Calculated properties

With r²SCAN+rVV10, we obtain for the band of the Si-O stretch of OH bonded to Si (mixed with the bend of OH bonded to Si; motion of the slab's own bonds; 6 modes per cell) at the reacting site after the step O-SiMe3* + [AlMe2(OiPr)]2 → O-Al2Me3(OiPr)2* + SiMe4 (earlier: SiMe3(NMe2) binds at O-H and loses NMe2 as HNMe2) on α-cristobalite SiO2(101) with 4.9 single silanols per nm² (1.6 nm² cell) (remark: not checked against measurements; the product may have lower forms) an infrared intensity (per cell, field normal to the surface) of 360 km/mol.